PBEsol predicts that tetragonal PtPdFe2Hf4Sb4 (I-4) has a longitudinal speed of sound in a polycrystal of 4.637 km/s, a transverse speed of sound in a polycrystal of 2.511 km/s and an elastic Debye temperature of 310.2 K.
PET-MAD-S 1.6 (machine-learned potential) gives cubic GaZnPdRu (F-43m) a longitudinal speed of sound in a polycrystal of 5.380 km/s, a transverse speed of sound in a polycrystal of 2.926 km/s and an elastic Debye temperature of 407.3 K.
PBEsol predicts that tetragonal Cd4SeSTe2 (I-4) has a longitudinal speed of sound in a polycrystal of 3.494 km/s, a transverse speed of sound in a polycrystal of 1.638 km/s and an elastic Debye temperature of 176.5 K.
r2SCAN gives orthorhombic InAu5PdSb (Amm2) a longitudinal speed of sound in a polycrystal of 3.004 km/s, a transverse speed of sound in a polycrystal of 0.916 km/s and an elastic Debye temperature of 117.4 K.
SevenNet-0 (machine-learned potential) predicts that cubic Zn20Fe2Zr (Fd-3m) has a longitudinal speed of sound in a polycrystal of 4.250 km/s, a transverse speed of sound in a polycrystal of 1.874 km/s and an elastic Debye temperature of 257.0 K.
PBEsol predicts that orthorhombic W3V3Nb2 (Cmmm) has a longitudinal speed of sound in a polycrystal of 5.048 km/s, a transverse speed of sound in a polycrystal of 2.179 km/s and an elastic Debye temperature of 296.3 K.
PBEsol gives rhombohedral CdRbK3P2 (R3m) a longitudinal speed of sound in a polycrystal of 3.367 km/s, a transverse speed of sound in a polycrystal of 1.808 km/s and an elastic Debye temperature of 181.7 K.
PBEsol predicts that orthorhombic Sn6Au2Mn (Immm) has a longitudinal speed of sound in a polycrystal of 3.089 km/s, a transverse speed of sound in a polycrystal of 1.203 km/s and an elastic Debye temperature of 141.8 K.
PBEsol predicts that Ta4V4GaGe3 (P2/m) has a longitudinal speed of sound in a polycrystal of 5.415 km/s, a transverse speed of sound in a polycrystal of 2.933 km/s and an elastic Debye temperature of 397.3 K.
PBEsol predicts that CoNi3 (P4/mmm) has a longitudinal speed of sound in a polycrystal of 6.424 km/s, a transverse speed of sound in a polycrystal of 3.527 km/s and an elastic Debye temperature of 536.9 K.
PBEsol+D3 gives LiCuAlGaSe4 (I-4) a longitudinal speed of sound in a polycrystal of 4.348 km/s, a transverse speed of sound in a polycrystal of 2.162 km/s and an elastic Debye temperature of 259.2 K.
PBEsol predicts that monoclinic AgNi2Pd3V6 (C2/m) has a longitudinal speed of sound in a polycrystal of 6.099 km/s, a transverse speed of sound in a polycrystal of 3.188 km/s and an elastic Debye temperature of 450.6 K.
PBEsol predicts that CaPo (Fm-3m) has a longitudinal speed of sound in a polycrystal of 3.264 km/s, a transverse speed of sound in a polycrystal of 1.888 km/s and an elastic Debye temperature of 193.3 K.
PBEsol gives cubic Mg6GeO8 (Fm-3m) a longitudinal speed of sound in a polycrystal of 8.597 km/s, a transverse speed of sound in a polycrystal of 5.234 km/s and an elastic Debye temperature of 802.2 K.
PBEsol predicts that cubic AlCoMnTa (F-43m) has a longitudinal speed of sound in a polycrystal of 6.188 km/s, a transverse speed of sound in a polycrystal of 3.529 km/s and an elastic Debye temperature of 500.7 K.
PET-MAD-S 1.6 (machine-learned potential) gives cubic MgPo (F-43m) a longitudinal speed of sound in a polycrystal of 2.952 km/s, a transverse speed of sound in a polycrystal of 1.465 km/s and an elastic Debye temperature of 147.4 K.
HSE06 predicts that monoclinic Ti4C2SnPb (P2/m) has a longitudinal speed of sound in a polycrystal of 5.498 km/s, a transverse speed of sound in a polycrystal of 2.965 km/s and an elastic Debye temperature of 398.0 K.
PBEsol gives monoclinic Al4InPAs4 (Cm) a longitudinal speed of sound in a polycrystal of 5.546 km/s, a transverse speed of sound in a polycrystal of 3.088 km/s and an elastic Debye temperature of 358.7 K.
r2SCAN predicts that monoclinic GaAlHgSe2 (C2/m) has a longitudinal speed of sound in a polycrystal of 2.489 km/s, a transverse speed of sound in a polycrystal of 1.391 km/s and an elastic Debye temperature of 152.0 K.
PBEsol predicts that LaCoNiGa5 (Imm2) has a longitudinal speed of sound in a polycrystal of 4.746 km/s, a transverse speed of sound in a polycrystal of 2.633 km/s and an elastic Debye temperature of 343.1 K.
GFN1-xTB (tight binding) predicts that CGe3 (Pmmn) has a longitudinal speed of sound in a polycrystal of 5.562 km/s, a transverse speed of sound in a polycrystal of 3.046 km/s and an elastic Debye temperature of 384.8 K.
PBEsol predicts that tetragonal AgCuNi2Ti8 (I4/mmm) has a longitudinal speed of sound in a polycrystal of 5.954 km/s, a transverse speed of sound in a polycrystal of 3.075 km/s and an elastic Debye temperature of 416.0 K.
PBEsol predicts that orthorhombic TiHf2SiGe (Pmc2_1) has a longitudinal speed of sound in a polycrystal of 5.376 km/s, a transverse speed of sound in a polycrystal of 3.198 km/s and an elastic Debye temperature of 408.7 K.
PET-OMat-S (machine-learned potential) predicts that cubic RhZrAs (F-43m) has a longitudinal speed of sound in a polycrystal of 5.260 km/s, a transverse speed of sound in a polycrystal of 2.659 km/s and an elastic Debye temperature of 332.9 K.
PBEsol predicts that monoclinic B3PAsSb (Cm) has a longitudinal speed of sound in a polycrystal of 7.606 km/s, a transverse speed of sound in a polycrystal of 4.838 km/s and an elastic Debye temperature of 654.5 K.
PET-OMat-S+D3(BJ) (machine-learned potential) gives vacancy-ordered double perovskite TiRb2Cl6 (Fm-3m) a longitudinal speed of sound in a polycrystal of 2.949 km/s, a transverse speed of sound in a polycrystal of 1.596 km/s and an elastic Debye temperature of 176.0 K.
r2SCAN predicts that monoclinic Pb4Na2Rb2Sb3As (Cm) has a longitudinal speed of sound in a polycrystal of 2.541 km/s, a transverse speed of sound in a polycrystal of 1.426 km/s and an elastic Debye temperature of 143.6 K.
PBEsol predicts that orthorhombic GaIn4P4As (Imm2) has a longitudinal speed of sound in a polycrystal of 4.787 km/s, a transverse speed of sound in a polycrystal of 2.619 km/s and an elastic Debye temperature of 298.2 K.
PET-OMat-S (machine-learned potential) gives cubic BiSnIn (F-43m) a longitudinal speed of sound in a polycrystal of 2.765 km/s, a transverse speed of sound in a polycrystal of 1.167 km/s and an elastic Debye temperature of 120.2 K.
HSE06 gives orthorhombic Ga2Al2La3 (Immm) a longitudinal speed of sound in a polycrystal of 4.376 km/s, a transverse speed of sound in a polycrystal of 2.592 km/s and an elastic Debye temperature of 283.7 K.
PBEsol gives monoclinic SbVO4 (P2_1/c) (remark: not the ground state) a longitudinal speed of sound in a polycrystal of 7.534 km/s, a transverse speed of sound in a polycrystal of 4.126 km/s and an elastic Debye temperature of 615.5 K.
PBEsol predicts that monoclinic GaAlMgSe2Te2 (C2) has a longitudinal speed of sound in a polycrystal of 3.516 km/s, a transverse speed of sound in a polycrystal of 1.946 km/s and an elastic Debye temperature of 211.7 K.